gas-phase reaction Zr(iPr)(OMe)3 → ZrH(OMe)3 + propene
functional: transition-state theory on PBE0-D3(BJ)
remark: not checked against measurements
log10 of the high-pressure-limit rate constant in s⁻¹ at 200 °C: -2.5
log10 of the high-pressure-limit rate constant in s⁻¹ at 300 °C: 0.2
log10 of the high-pressure-limit rate constant in s⁻¹ at 400 °C: 2.1

the gas-phase reaction InCl2(NEt2) → InHCl2 + EtN=CHMe
functional: transition-state theory on ωB97M(2)//PBE0-D3(BJ)
remark: not checked against measurements
log10 of the high-pressure-limit rate constant in s⁻¹ at 200 °C: -3.5
log10 of the high-pressure-limit rate constant in s⁻¹ at 300 °C: -0.6
log10 of the high-pressure-limit rate constant in s⁻¹ at 400 °C: 1.5

gas-phase reaction Y(OiPr)3 → Y(OH)(OiPr)2 + propene
functional: transition-state theory on ωB97M(2)//PBE0-D3(BJ)
remark: not checked against measurements
log10 of the high-pressure-limit rate constant in s⁻¹ at 200 °C: -18.1
log10 of the high-pressure-limit rate constant in s⁻¹ at 300 °C: -12.6
log10 of the high-pressure-limit rate constant in s⁻¹ at 400 °C: -8.8

gas-phase reaction SiF3(OEt) → SiF3(OH) + C2H4
functional: transition-state theory on ωB97M(2)//PBE0-D3(BJ)
remark: not checked against measurements
log10 of the high-pressure-limit rate constant in s⁻¹ at 200 °C: -13.8
log10 of the high-pressure-limit rate constant in s⁻¹ at 300 °C: -9.0
log10 of the high-pressure-limit rate constant in s⁻¹ at 400 °C: -5.6

gas-phase reaction TaCl4(OiPr) → TaCl4(OH) + propene
functional: transition-state theory on CCSD(T)//PBE0-D3(BJ)
remark: not checked against measurements
log10 of the high-pressure-limit rate constant in s⁻¹ at 200 °C: -3.6
log10 of the high-pressure-limit rate constant in s⁻¹ at 300 °C: -0.5
log10 of the high-pressure-limit rate constant in s⁻¹ at 400 °C: 1.7

gas-phase reaction Mg(tBu)2 → MgH(tBu) + Me2C=CH2
functional: transition-state theory on r²SCAN-D4//PBE0-D3(BJ)
remark: not checked against measurements
log10 of the high-pressure-limit rate constant in s⁻¹ at 200 °C: 1.3
log10 of the high-pressure-limit rate constant in s⁻¹ at 300 °C: 3.5
log10 of the high-pressure-limit rate constant in s⁻¹ at 400 °C: 5.1

gas-phase reaction GeH3Ph → GeH2 + C6H6
functional: transition-state theory on PBE0-D3(BJ)
remark: not checked against measurements
log10 of the high-pressure-limit rate constant in s⁻¹ at 200 °C: -12.1
log10 of the high-pressure-limit rate constant in s⁻¹ at 300 °C: -7.6
log10 of the high-pressure-limit rate constant in s⁻¹ at 400 °C: -4.5

the gas-phase reaction SiH3(OEt) → SiH2 + EtOH
functional: transition-state theory on ωB97M(2)//PBE0-D3(BJ)
remark: not checked against measurements
log10 of the high-pressure-limit rate constant in s⁻¹ at 200 °C: -22.1
log10 of the high-pressure-limit rate constant in s⁻¹ at 300 °C: -15.8
log10 of the high-pressure-limit rate constant in s⁻¹ at 400 °C: -11.4

gas-phase reaction Si(tBu)(NMe2)3 → SiH(NMe2)3 + Me2C=CH2
functional: transition-state theory on PBE0-D3(BJ)
remark: not checked against measurements
log10 of the high-pressure-limit rate constant in s⁻¹ at 200 °C: -26.0
log10 of the high-pressure-limit rate constant in s⁻¹ at 300 °C: -19.2
log10 of the high-pressure-limit rate constant in s⁻¹ at 400 °C: -14.5

gas-phase reaction BH2(NH2) → BH + NH3
functional: transition-state theory on CCSD(T)//PBE0-D3(BJ)
remark: not checked against measurements; the saddle lies below the separated products
log10 of the high-pressure-limit rate constant in s⁻¹ at 200 °C: -36.4
log10 of the high-pressure-limit rate constant in s⁻¹ at 300 °C: -27.6
log10 of the high-pressure-limit rate constant in s⁻¹ at 400 °C: -21.4

gas-phase reaction SbH2(NEt2) → SbH3 + EtN=CHMe
functional: transition-state theory on PBE0-D3(BJ)
remark: not checked against measurements
log10 of the high-pressure-limit rate constant in s⁻¹ at 200 °C: -14.6
log10 of the high-pressure-limit rate constant in s⁻¹ at 300 °C: -9.7
log10 of the high-pressure-limit rate constant in s⁻¹ at 400 °C: -6.2

gas-phase reaction Lu(OEt)3 → LuH(OEt)2 + MeCHO
functional: transition-state theory on r²SCAN-D4//PBE0-D3(BJ)
remark: not checked against measurements; the saddle lies below the separated products
log10 of the high-pressure-limit rate constant in s⁻¹ at 200 °C: -7.3
log10 of the high-pressure-limit rate constant in s⁻¹ at 300 °C: -2.7
log10 of the high-pressure-limit rate constant in s⁻¹ at 400 °C: 0.5